First-principles data

Formula  Space group  Case  Method  Remark  Result
cotunnite-type MnF2  -  (001)-oriented surface, 13.7 Å film  r2SCAN meta-GGA  not the ground state  largest spin moment on one atom 4.415 μB
MnIn2S2Se2  C2  -  HSE06 hybrid DFT  -  calculated widest gap near the Fermi level 2.002 eV; calculated gap between filled and empty levels 2.002 eV; largest spin moment on one atom 4.455 μB
Hf3ZrO  Pm-3m  -  TM  -  density of states within about 0.4 eV of the Fermi level 0.744 states/eV per atom
ZnCdSi2As4  I-4  -  DFT-LDA  -  bulk modulus 74 GPa
Cu2O3  Fdd2  (010)-oriented surface, 11.9 Å film  r2SCAN+D3(BJ)  doubtful: the gap is so narrow that the bands may be crossed or inverted  calculated band gap 0.1 eV
PbPt5Si  P4/mmm  neutral platinum vacancy defect (v(Pt)) (11-fold site), 28-atom cell  r2SCAN+rVV10  -  density of states within about 0.4 eV of the Fermi level 0.219 states/eV per atom
Ni2TiSi3  I4/mmm  copper incorporated on the nickel sublattice (Cu(Ni)) (5-fold site), 1 in 16  r2SCAN meta-GGA  -  substitution energy 1.5 eV
Sn4Cu4PdNi7  Pmmm  -  GGA-PBEsol  -  volume 13 Å³ per atom
InAsS3  -  sheet  SCAN  -  ionization potential 6.1 eV
CoRuLaB2  I-4m2  -  MACE-MPA-0 (machine-learned potential)  -  volume 15 Å³ per atom
MAX-phase GaTi2C  -  bismuth incorporated on the titanium sublattice (Bi(Ti)), 1 in 16  PET-MAD-S 1.6 (machine-learned potential)  -  substitution energy 5.2 eV
CdSn4Se5  I4/m  (110) surface, 13.2 Å film  HSE06 hybrid DFT  -  electron affinity 3.6 eV
NiCoAs  P-62m  (10-10)-oriented surface, 10.4 Å film  SG4  -  work function 4.7 eV
MnTlLi2Br6  P-1  (100)-oriented surface, 20.8 Å film  HSEsol  -  largest spin moment on one atom 4.059 μB
HfTe3Se  Ama2  -  DFT-LDA  -  calculated band gap 0.0 eV
TiSi2-type TiGe2  -  (001)-oriented surface, 6.5 Å film  WC  doubtful: it includes the strain energy of another functional's geometry  surface energy 1.7 J/m²